Computed values

Calculations on an O atom (bonded to 2 In and 2 Ga at 2.03 to 2.12 Å) in amorphous In-Ga oxide (In:Ga = 1:2) (defect-free, quenched sample 2) with LAK on r2SCAN geometries (remark: such values missed their lab check; a learned potential made the glass) yield a nuclear quadrupole coupling constant C_Q of ¹⁷O of -2.20 MHz.